Calculated properties

Crystal	System	Functional	Remark	Result
otherwise H-covered Ge(110)	reaction PH2C(CH3)3(g) → PH2* + C(CH3)3* (dissociative adsorption) at two bonded surface atoms (bare Ge and bare Ge), 1.36 nm² cell	r2SCAN+rVV10	not checked against measurements	adsorption energy before reaction (negative if bound) -1.37 eV; energy of the product relative to the separated reactants -1.49 eV
SiO2(101) surface (α-cristobalite) bearing 4.9 OH/nm² as single silanols	reaction W(CO)6 → W(CO)5* + CO (neutral ligand's displacement), slab model with a 1.63 nm² lateral cell	ωB97M-V//r2SCAN+rVV10	not checked against measurements	adsorption energy before reaction (negative if bound) -0.58 eV; reaction energy ΔE, separated reactants → separated products 0.48 eV; energy change from separated reactants to products still adsorbed on the surface 0.17 eV; energy required to desorb the gaseous product 0.31 eV
clean AlN(000-1)-(2×2) with Al adatoms	reaction H2O(g) → OH* + H* (dissociative adsorption; OH goes to the Al adatom and H to the N rest atom) at an adatom and the nearest rest atom (bare Al and bare N), slab model with a 1.00 nm² lateral cell	HSE06-D3(BJ)//r2SCAN+rVV10	not checked against measurements	adsorption energy before reaction (negative if bound) -1.49 eV; energy of the product relative to the separated reactants -3.81 eV
dimerized Si(100)-(2×1), θ(H) = 1 ML, one H on every dimer atom	reaction Si-H* + ZrCp(NMe2)3 → Si-Zr(C5H5)(NMe2)2* + HNMe2 (ligand exchange on a hydrogen-ended surface), slab model with a 1.18 nm² lateral cell	ωB97M-V//r2SCAN+rVV10	not checked against measurements	adsorption energy before reaction (negative if bound) -0.81 eV; reaction energy ΔE, separated reactants → separated products -0.38 eV; energy change from separated reactants to products still adsorbed on the surface -0.87 eV; energy required to desorb the gaseous product 0.49 eV
β-Si3N4(0001) with 6.0 × 10^14 cm⁻² NH2 and 6.0 × 10^14 cm⁻² NH	etch step (*N)SiF3 + H2O(g) → *NH + SiF3(OH)(g) (H2O breaking the last Si-N back bond; once the site has reacted with 2 HF; the site also has a dative bond), periodic surface cell, 1.50 nm² in area	ωB97M-V//r2SCAN+rVV10 with a CCSD(T) cluster correction	not checked against measurements; the reference surface relaxed to a lower form	adsorption energy before reaction (negative if bound) -0.52 eV; overall reaction energy, separated reactants to separated products -0.26 eV; reaction energy with products still adsorbed, relative to the separated reactants -1.00 eV; E_des(product) 0.74 eV
bare IrO2(110) surface	etch step NF3(g) → F (on 1 Ir) + NF2 (on 1 Ir) (NF3 breaking its N-F bond), periodic surface cell, 1.20 nm² in area	r2SCAN+rVV10	not checked against measurements	adsorption energy before reaction (negative if bound) -1.40 eV
bare Pt(111) facet	reaction RuCp2 → C10H9Ru* + H* (dissociative adsorption), slab model with a 1.07 nm² lateral cell	RPBE//r2SCAN+rVV10	not checked against measurements; its electronic state is in doubt	adsorption energy before reaction (negative if bound) 0.44 eV; energy of the product relative to the separated reactants 0.73 eV; ΔE_rxn from the separated reactants to the product, at the most favourable site found 0.48 eV
H-covered 4H-SiC(000-1) with bilayer steps, apart from the reacting sites	reaction H2O(g) → OH* + H* (dissociative adsorption; OH goes to the Si atom and H to the C atom) at an atom of a step's edge and a top atom bonded to it (bare Si and bare C), slab model with a 2.62 nm² lateral cell	HSE06-D3(BJ)//r2SCAN+rVV10	not checked against measurements	adsorption energy before reaction (negative if bound) -0.98 eV; energy of the product relative to the separated reactants -3.83 eV
amorphous InGaZnO4 with 6.9 OH per nm²	reaction O-AlEt2* + H2O → O-AlEt(OH)* + C2H6 (co-reactant's ligand exchange; following O-H* + AlEt3 → O-AlEt2* + C2H6; the grafted Al is bonded to one O and one OH of the surface), 1.16 nm² cell	RPBE//r2SCAN+rVV10	not checked against measurements; one patch of a glass that a learned potential made; the reference surface relaxed to a lower form	adsorption energy before reaction (negative if bound) -0.15 eV; reaction energy ΔE, separated reactants → separated products -0.62 eV; E(separated products, best site found) − E(separated reactants) -1.95 eV; energy change from separated reactants to products still adsorbed on the surface -0.45 eV; energy required to desorb the gaseous product -0.17 eV
unmodified (10-10) surface of B4-type (wurtzite) ZnO	ligand transfer O* + SiF4 → O-SiF3* + F*, which hands F to a top Zn atom (originally bonded to 3 O), periodic surface cell, 1.34 nm² in area	rev-vdW-DF2//r2SCAN+rVV10	not checked against measurements	adsorption energy before reaction (negative if bound) -1.51 eV; E(product) − E(separated reactants) -1.12 eV
H-terminated GaN(0001)-(2×2) with N adatoms	reaction Mg(C5H5)2(g) + H* → MgC5H5* + C5H6(g) (exchange with a surface group; the molecule's C atom bonds to the surface group's H atom, and the rest of the molecule stays on the surface) at a surface N adatom, slab model with a 1.05 nm² lateral cell	r2SCAN+rVV10	not checked against measurements	adsorption energy before reaction (negative if bound) -1.02 eV; reaction energy ΔE, separated reactants → separated products 0.72 eV; energy change from separated reactants to products still adsorbed on the surface 0.12 eV; energy required to desorb the gaseous product 0.60 eV
H-terminated In0.5Ga0.5P(001)-(2×2)	reaction SiH4(g) + H* → SiH3* + H2(g) (exchange with a surface group; the molecule's H atom bonds to the surface group's H atom, and the rest of the molecule stays on the surface) at a surface P atom, one H per dimer, 1.28 nm² cell	ωB97M-V//r2SCAN+rVV10	not checked against measurements; one random arrangement of the alloy	adsorption energy before reaction (negative if bound) -0.34 eV; reaction energy ΔE, separated reactants → separated products 0.27 eV; energy change from separated reactants to products still adsorbed on the surface 0.17 eV; energy required to desorb the gaseous product 0.10 eV
bare ZrO2(-111) slab of the monoclinic polymorph	reaction Hf(NMe2)4 → Hf(NMe2)3* + NMe2* (dissociative adsorption), slab model with a 1.33 nm² lateral cell	rev-vdW-DF2//r2SCAN+rVV10	not checked against measurements	adsorption energy before reaction (negative if bound) -3.08 eV; energy of the product relative to the separated reactants -2.65 eV; ΔE_rxn from the separated reactants to the product, at the most favourable site found -3.37 eV
clean GaAs(110) surface	reaction AsH3(g) → AsH2* + H* (dissociative adsorption; AsH2 goes to the Ga atom and H to the As atom) at two bonded surface atoms (bare Ga and bare As), slab model with a 1.35 nm² lateral cell	RPBE//r2SCAN+rVV10	not checked against measurements	adsorption energy before reaction (negative if bound) -0.04 eV; energy of the product relative to the separated reactants -0.10 eV